DFT results

Calculations on the gas-phase dissociation TiMe4 → TiMe3 + CH3 with ωB97M-V//ωB97X-D3(BJ) (remark: not checked against measurements) yield a BDE(0 K) of 2.60 eV. Calculations on the gas-phase dissociation GeHEt → GeEt + H with PBE0-D3(BJ)//ωB97X-D3(BJ) (remark: not checked against measurements) yield a BDE(0 K) of 2.80 eV.